1. HfNiGeSi (Pm), +2.4% biaxial strain in the (001) plane: SCAN density of states within about 0.2 eV of the Fermi energy 0.515 states/eV per atom